Calculated properties

Hf₂Fe₃Ga₄ (Fmmm) by DFT (r2SCAN) → avg. Bader vol. (Hf) 14.6 Å³, avg. Bader vol. (Fe) 13.4 Å³, avg. Bader vol. (Ga) 16.2 Å³
Li₂HfS₃ (C2/m) by DFT (r2SCAN) → r2SCAN gap without SOC 2.07 eV
LaY2Pt2 (P4/mbm) by DFT (r2SCAN) → ε2 at 0.5 eV excluding the intraband (Drude) term 101, ε2 at 0.75 eV excluding the intraband (Drude) term 51, ε2 at 1 eV excluding the intraband (Drude) term 32, ε2 at 1.25 eV excluding the intraband (Drude) term 29, ε2 at 1.5 eV excluding the intraband (Drude) term 25, ε2 at 2 eV excluding the intraband (Drude) term 17
Ba₃Ca₂Au₃ (Cmcm) by DFT (r2SCAN) → avg. Bader vol. (Ba) 34.9 Å³, avg. Bader vol. (Ca) 17.7 Å³, avg. Bader vol. (Au) 46.5 Å³
Cu₃Pd₃Se₈ (R3̄m) by DFT (r2SCAN) → reflectance at 450 nm 55 %, reflectance at 550 nm 58 %, reflectance at 633 nm 56 %, reflectance at 650 nm 55 %
Pt5Cu (C2/m) by DFT (r2SCAN) → elastic constant C44 51.6 GPa, elastic constant C55 81.8 GPa, elastic constant C66 90.3 GPa, elastic constant C15 -14.0 GPa, elastic constant C25 8.6 GPa, elastic constant C35 -3.3 GPa
Zr₃RhPd₂ (Cmmm) by DFT (r2SCAN) → small-sphere absorption in water over the 400–700 nm range 23 μm²/μm³, small-sphere absorption in water over the 700–1350 nm range 4.6 μm²/μm³
C₉H₁₁MnN₉O₂ (C2/c) by r²SCAN+rVV10 → average spin moment per Mn atom including induced moments 5 μ_B